With r2SCAN+U+rVV10, we obtain for KAgMnBr4 (space group P21/m) an E_f of -1.18 eV/atom. With r2SCAN+rVV10, we obtain for C12H14MgN4O10 (space group P-1) an E_f of -0.74 eV/atom. With r2SCAN+rVV10, we obtain for SrCa5Se6 (space group C2/m) an E_f of -2.34 eV/atom. Calculations on Mg2Ni2Cu (space group P4/mbm) with r2SCAN meta-GGA yield an E_f of -0.05 eV/atom.